With GGA-PBEsol, we obtain for the band of the O-H stretch of weakly hydrogen-bonded OH bonded to Si (the higher in wavenumber of 2 such; 3 modes per cell) at the reacting site before the step O-H* + HfCp2Cl2 → O-Hf(C5H5)2Cl* + HCl on hydroxylated α-cristobalite SiO2(101) (single silanols, 4.9 OH/nm²) (1.6 nm² cell) (remark: not checked against measurements; rough, from few k-points) an infrared band strength per cell, summed over the two in-plane axes of 1200 km/mol. With r2SCAN+rVV10, we obtain for the band of the antisymmetric deformation of SiH3 bonded to Si (2 modes per cell) at the reacting site after the step SiH4(g) → SiH3* + H* (at the two atoms of one dimer (bare Si and bare Si)) on bare Si(001)-2×1 (2.4 nm² cell) (remark: not checked against measurements; the product may have lower forms) an IR intensity per cell from the dynamic dipole normal to the surface of 3.4 km/mol. With GGA-PBEsol, we obtain for the band of the bend of OH bonded to In and Zn (the higher in wavenumber of 2 such; one mode per cell) at the reacting site after the step O-H* + O-AlMe2* → (O)2AlMe* + CH4 (earlier: AlMe3 monomer binds at O-H and loses Me as CH4) on amorphous InGaZnO4 with 6.9 OH per nm² (1.2 nm² cell) (remark: not checked against measurements; one small patch, and a learned potential made the glass; another conformer than in r2SCAN+rVV10; the product may have lower forms; rough, from few k-points) an infrared band strength per cell, summed over the two in-plane axes of 65 km/mol. With r2SCAN+rVV10, we obtain for the band of the bend of SiH bonded to three Ru (the lower in wavenumber of 2 such; one mode per cell) at the reacting site after the step SiH3(NiPr2) → SiH3* + NiPr2* on bare Ru(0001) (1.0 nm² cell) (remark: not checked against measurements; the product may have lower forms) an IR intensity per cell from the dynamic dipole normal to the surface of 1.5 km/mol. With rev-vdW-DF2, we obtain for the band of the antisymmetric deformation of CH3 bonded to three Mo (the higher in wavenumber of 2 such; one mode per cell) at the reacting site after the step NMe2* → NMe* + CH3* (earlier: NMe2 is adsorbed alone) on clean (110) surface of molybdenum (1.1 nm² cell) (remark: not checked against measurements; the product may have lower forms) an IR intensity per cell from the dynamic dipole normal to the surface of 0.0 km/mol. Calculations on the band of the C-C stretch of CH3 bonded to C (mixed with the N-C stretch of CH2 bonded to C and N; rock of CH3 bonded to C; the lower in wavenumber of 2 such; 3 modes per cell) at the reacting site after the step N-H* + Hf(NEtMe)4 → N-Hf(NEtMe)3* + HNEtMe on AlN(10-10) slab with a single H adsorbed on every top-layer N and a single NH2 on every top-layer Al (0.9 nm² cell) with rev-vdW-DF2 (remark: not checked against measurements; the product may have lower forms) yield an IR intensity per cell from the dynamic dipole normal to the surface of 0.4 km/mol. Calculations on the band of the antisymmetric Si-N stretch of NH2 bonded to two Si (one mode per cell) at the reacting site after the step N-H* + MoCl5 → N-MoCl4* + HCl on β-Si3N4(0001) with 6.0 NH2 and 6.0 NH per nm² (1.5 nm² cell) with GGA-PBEsol (remark: not checked against measurements; other bonds also changed, which the equation doesn't show; the product may have lower forms; less sure, as it couples to atoms that were held) yield an IR intensity per cell from the dynamic dipole normal to the surface of 0.4 km/mol.